DFT results

Compound, Space group, Case, Theory, Mean lattice thermal conductivity in r2SCAN at 300 K [W/(m K)], Lattice thermal conductivity in its worst direction at 300 K by the Boltzmann equation in r2SCAN [W/(m K)], Ratio of the best direction's lattice thermal conductivity to the worst's at 300 K by the Boltzmann equation in r2SCAN, "Mean width of the phonons, as a share of their frequency, at 300 K by the Boltzmann equation in r2SCAN [%]"
Be8BAsSe2S6, P3m1, temperature: 300, Boltzmann equation in r2SCAN, 69.0, 29.59, 3.00, 0.27